Computed values

one-shot HSE06 on r2SCAN+rVV10 orbitals and geometries gives an isolated slab with 6 metal-atom layers built from bulk P21/c ZrO2 in the (010) orientation (HCl adsorbed on both faces, 2 per 27 Å² on each) (remark: not checked against measurements; sensitive to the arrangement of H; the k-mesh can miss a band edge) an electron affinity (from the bulk band edge, mean of both faces) of 3.95 eV.
one-shot HSE06 on r2SCAN+rVV10 orbitals and geometries gives a polar o-phase (Pca21) HfO2 (001) film with 8 layers of metal ions and vacuum on both sides (polar c axis, F⁻ adsorption on the positive face and F-for-O substitution on the negative face, 1 of each per 26 Å² surface cell) (remark: not checked against measurements; the k-mesh can miss a band edge) an electron affinity (from the bulk band edge, polarization's positive face) of 1.33 eV and an electron affinity (from the bulk band edge, polarization's negative face) of 2.10 eV.
one-shot HSE06 on r2SCAN+rVV10 orbitals and geometries predicts that a freestanding (001)-oriented film of θ-phase Al2O3 (C2/m, 5 cation layers thick) (indexed with a = 11.8 Å, b = 2.9 Å, c = 5.6 Å, no adsorbates) (remark: not checked against measurements; the k-mesh can miss a band edge) has an electron affinity (from the bulk band edge, face with the higher vacuum level) of 2.83 eV and an electron affinity (from the bulk band edge, face with the lower vacuum level) of 2.49 eV.
one-shot HSE06 on r2SCAN+rVV10 orbitals and geometries predicts that a substrate-free film of 7 cation layers cut parallel to (10-10) from a wurtzite-type AlN crystal (P63mc) (adsorbate-free) (remark: not checked against measurements; the k-mesh can miss a band edge) has an electron affinity (from the bulk band edge, mean of both faces) of 1.22 eV.
r2SCAN+rVV10 predicts that a substrate-free film of 6 cation layers cut parallel to (0001) from a wurtzite-type ZnO crystal (P63mc) (2 H⁺ on the negative surface balanced by as many NH2⁻ on the positive surface, adsorbed in a 36 Å² (2×2) cell) (remark: not checked against measurements; sensitive to the arrangement of H; the k-mesh can miss a band edge) has an electron affinity (from the bulk band edge, polarization's positive face) of 3.46 eV and an electron affinity (from the bulk band edge, polarization's negative face) of 3.66 eV.
r2SCAN+rVV10 predicts that a polar o-phase (Pca21) Hf0.5Zr0.5O2 (110) film with 8 layers of metal ions and vacuum on both sides (4 H2O adsorbed for every 37 Å² of each face, alternately stacked Hf and Zr planes, polar direction parallel to c) (remark: not checked against measurements; some molecules are loosely bound and turn easily; sensitive to the arrangement of H; the k-mesh can miss a band edge) has an electron affinity (from the bulk band edge, mean of both faces) of 2.21 eV.
one-shot HSE06 on r2SCAN+rVV10 orbitals and geometries predicts that a free-standing GeO2(110) thin film (rutile, P42/mnm, 4 cation layers) (under -2% biaxial strain, clean surfaces) (remark: not checked against measurements; the k-mesh can miss a band edge) has an electron affinity (from the bulk band edge, mean of both faces) of 5.43 eV.
one-shot HSE06 on r2SCAN+rVV10 orbitals and geometries gives free-standing SnO2(100) (α-PbO2-type parent phase, Pbcn, No. 60, thickness of 6 cation layers) (hkl in the 4.7 × 5.7 × 5.2 Å cell setting, 2 HF/30 Å² adsorbed on each face) (remark: not checked against measurements; sensitive to the arrangement of H; a one-shot gap may be too wide; the k-mesh can miss a band edge) an electron affinity (mean of both faces) of 5.90 eV and a theoretical band gap (counting any surface states) of 3.62 eV.
one-shot HSE06 on r2SCAN+rVV10 orbitals and geometries gives an unsupported (110) thin film of fluorite-structured CeO2 (Fm-3m) with 8 cation layers (NH3 adsorbed on both faces, 1 per 42 Å² on each) (remark: not checked against measurements; sensitive to the arrangement of H; one-shot gaps come out too wide in this compound; the k-mesh can miss a band edge) an electron affinity (mean of both faces) of 0.97 eV and a theoretical band gap (counting any surface states) of 4.16 eV.
r2SCAN+rVV10 gives a free-standing TiO2(001) thin film (rutile, P42/mnm, 10 cation layers) ((2×2) surface cell of 84 Å², 4 HCl adsorbed per side) (remark: not checked against measurements; sensitive to the arrangement of H; the k-mesh can miss a band edge) an electron affinity (from the bulk band edge, mean of both faces) of 5.79 eV.
r2SCAN+rVV10 predicts that a free-standing (01-11) film of 3 cation layers cut from hexagonal (P-3m1) La2O3 (indexed with a = 3.9 Å, b = 3.9 Å, c = 6.1 Å, no adsorbates) (remark: not checked against measurements; the k-mesh can miss a band edge) has an electron affinity (from the bulk band edge, mean of both faces) of 0.76 eV.
r2SCAN+rVV10 gives a substrate-free film of 10 cation layers cut parallel to (11-20) from a wurtzite-type GaN crystal (P63mc) (adsorbate-free) (remark: not checked against measurements; the k-mesh can miss a band edge) an electron affinity (from the bulk band edge, mean of both faces) of 3.79 eV.
r2SCAN+rVV10 gives a (100)-oriented freestanding β-Ga2O3 (C2/m) film 6 cation layers thick (indexed on a 12.2 × 3.0 × 5.8 Å cell, 2×1 cell, with 1 × (O added as a peroxide) on each face per 35 Å² cell) (remark: not checked against measurements; the k-mesh can miss a band edge) an electron affinity (from the bulk band edge, mean of both faces) of 5.01 eV.